We ran ωB97M-V/C-PCM//B3LYP-D4 on H3PO4-assisted hydrolysis of the Si–O bond in the silicon oxynitride cluster model Si(NH2)2(OH)-OSiH3 in aqueous solution (3 further explicit waters, etchant at 1 mol/L, associative path) (remark: this method missed its lab check) and found that its ΔG(separated reactants → adduct Int4) at 25 °C is -58.6 kJ mol⁻¹.

We ran PBE0-D3(BJ)/SMD//B3LYP-D4 on the aqueous cleavage of the Si-N bond of Si(NH2)2(OH)-NHSiH3 (a cluster model of silicon nitride) by HF with acetic acid (3 further explicit waters, etchant at 1 mol/L, its parts already together, associative path) (remark: this method missed its lab check) and found that its ΔG(separated reactants → adduct Int4) at 25 °C is -67.0 kJ mol⁻¹, its Gibbs free energy of the fifth transition state (2 H transfers) relative to the separated reactants at 25 °C is -49.3 kJ mol⁻¹, its Gibbs free energy of the fifth intermediate (adduct) relative to the separated reactants at 25 °C is -85.3 kJ mol⁻¹, its ΔG(TS6, Si–N cleavage) vs. separated reactants at 25 °C is -67.6 kJ mol⁻¹ and its Gibbs free energy of the product complex relative to the separated reactants at 25 °C is -107.0 kJ mol⁻¹.

When the aqueous cleavage of the Si-N bond of Si(NH2)2(OH)-N(SiH3)2 (a cluster model of silicon nitride) by H2F3⁻ (3 further explicit waters, etchant at 1 mol/L, associative path) is calculated with PBE0-D3(BJ)/SMD//B3LYP-D4 (remark: this method missed its lab check), the ΔG(separated reactants → adduct Int4) at 25 °C is 2.0 kJ mol⁻¹, the Gibbs free energy of the fifth intermediate (adduct) relative to the separated reactants at 25 °C is -8.6 kJ mol⁻¹, the ΔG(TS6, Si–N cleavage) vs. separated reactants at 25 °C is 3.0 kJ mol⁻¹ and the Gibbs free energy of the product complex relative to the separated reactants at 25 °C is -85.7 kJ mol⁻¹.

When the aqueous cleavage of the Si-O bond of Si(OSiH3)2F-OSiH3 (a cluster model of SiO2) by water (helped by F⁻) (3 further explicit waters, etchant at 1 mol/L, associative path) is calculated with PBE0-D3(BJ)/SMD//B3LYP-D4 (remark: this method missed its lab check), the ΔG(separated reactants → adduct Int4) at 25 °C is 44.5 kJ mol⁻¹ and the ΔG(isolated reactants → Si–O cleavage TS4) at 25 °C is 51.4 kJ mol⁻¹.